Simulation summary

1. monoclinic HfO2 (P21/c), Sr on Hf's site next to Y on Hf's site: HSE06 (remark: the host may rearrange around Sr_Hf–Y_Hf(0); shallow levels aren't counted) highest stable q 0 e